When the neutral V_O defect (4-fold site) in BaZnS2O8 (P-3, No. 147) (36-atom cell, μi = μi(pure element)) is calculated with SevenNet-0 (machine-learned potential), the formation enthalpy is 2.9 eV.

When the Pb_Si defect in K2NiF4-type C2S (1 out of 5) is calculated with PET-OMat-S (machine-learned potential), the energy of substitution is 7.9 eV.

We ran r²SCAN on the Hf_Co defect in gamma′-TaCo3 (1 out of 24) and found that its mean density of states in a window of roughly ±0.4 eV centred on EF is 0.795 states/eV per atom.

We ran r2SCAN+rVV10 on a nanosheet of Sn2InSbTe5 (P21, No. 4) (layer count 2) (remark: doubtful: differences from other cells or methods may come from unequal k-meshes, smearings or other settings) and found that its hole effective mass mh* harmonically averaged over directions is 0.246 m0.

When the neutral V_Au defect (next to 8 Au and 2 Cu) in SrAu11Cu (P-1, No. 2) (26-atom cell, μi = μi(pure element)) is calculated with PET-OMAD-S (machine-learned potential), the formation enthalpy is 0.8 eV.

We ran HSE06 on the Sn_In defect (5-fold site) in In3GeO6 (Cmc21, No. 36) (1 out of 12) and found that its mean density of states in a window of roughly ±0.4 eV centred on EF is 0.075 states/eV per atom.

When BaSbO2Cl (100) (Cmcm, No. 63) (11.6-Å-thick slab) is calculated with LDA, the computed energy band gap is 1.8 eV.

When Cs2KCrBr6 (Fm-3m, No. 225) is calculated with HSE06, the volume per atom is 37 A^3/atom.

We ran TASK on the neutral V_Al defect (site 1 of 2) in MgAl2Se4 (I-4, No. 82) (35-atom supercell) and found that its computed widest band gap in the vicinity of the Fermi level is 2.491 eV and its computed gap between the highest occupied and lowest unoccupied levels is 0.600 eV.

When RuWO5 (Amm2, No. 38) is calculated with PET-MAD-S 1.6 (machine-learned potential), the K0 is 196 GPa.

When the Zr_Y defect (18-fold site) in Y2Pd5Cu5 (Pmmm, No. 47) (1 out of 4) is calculated with PBEsol+DMFT (remark: doubtful: differences from other cells or methods may come from unequal k-meshes, smearings or other settings), the largest instantaneous d-shell moment m_inst is 0.666 μB.

When the Bi_Hf defect in HfVS4 (P-3m1, No. 164) (1 out of 6) is calculated with PET-OMat-S (machine-learned potential) (remark: doubtful: it includes the strain energy of another functional's geometry), the energy of substitution is 5.5 eV.

When Hf2Zr2CN (Cmmm, No. 65) is calculated with PET-OMat-S (machine-learned potential), the E_f is -1.0 eV per atom.

When HfZr3Ta4Nb4 (Cm) is calculated with PBEsol, the E_f is 0.1 eV per atom.

When Tl2HgSiSe4 (I-42m, No. 121) is calculated with N12-SX, the computed widest band gap in the vicinity of the Fermi level is 1.509 eV and the computed gap between the highest occupied and lowest unoccupied levels is 1.509 eV.

We ran HSE06 on Ti4CoBi2 (101) (I4/mcm, No. 140) (4.4-Å-thick slab) (remark: doubtful) and found that its electron affinity is 4.0 eV.

When the (100) surface of YRh2Sn (I4/mmm) (4.5 Å film) is calculated with LDA, the work function Φ is 3.8 eV.

We ran r²SCAN on Ti10Sn7 (10-11) (P-31m, No. 162) (8.7-Å-thick slab) and found that its average nearest-neighbor distance is 2.739 angstrom, its separation of the film's two opposite outermost atomic planes is 7.785 angstrom and its smallest interatomic separation is 2.689 angstrom.

When the neutral S_Se defect (site 2 of 3) in Hf3ZrS5Se3 (P3m1, No. 156) (36-atom supercell) is calculated with r2SCAN+D3(BJ), the mean outward relaxation of the nearest neighbours around the defect is -0.032 angstrom and the maximum atomic displacement in the host lattice is 0.033 angstrom.

We ran HSE06 on the neutral Ni_Cu defect (next to 12 Cu and 1 Ni) in NiAg2Cu4 (I4mm, No. 107) (35-atom cell, μi = μi(pure element)) (remark: doubtful: it includes the strain energy of another functional's geometry) and found that its formation enthalpy is 0.2 eV.

When Rb2NaIrBr6 (P-3m1) is calculated with PBEsol, the minimum optical phonon frequency ω_min at the Γ point (imaginary modes negative) is 17.54 cm-1.

When PdNiAuIn2 (11-20) (P3m1, No. 156) (4.3-Å-thick slab) is calculated with r²SCAN (remark: doubtful), the mean density of states in a window of roughly ±0.2 eV centred on EF is 0.580 states/eV per atom.

We ran r2SCAN+rVV10 on the Au_Pt defect in Cu3Au-type CrPt3 (1 out of 24) and found that its energy of substitution is 0.6 eV.

We ran r2SCAN+D3(BJ)-ATM on the (11-20) surface of InTeS2 (R-3m) (5.7 Å film) and found that its surface energy is 0.5 J/m^2.